First-principles data

- amorphous Si3N4 slab terminated by NH2 (4.3 nm⁻²) and NH (4.3 nm⁻²), surface N atom (bonded to 3 H and Si; donating 2 H bonds to Cl, donating an H bond to N; 0.9 Å below the adsorbate-free surface's top heavy atom) beside intact adsorbed TaCl5, areal coverage of 0.86 per square nanometer: r²SCAN on r²SCAN+rVV10 geometries (remark: one small patch, and a learned potential made the glass; the surface is metastable, as it has a lower form; a bond of the surface opens) net Bader charge of the nitrogen atom in the ground state -1.56 e, Bader charge of N with the core hole (hole charge included) -1.49 e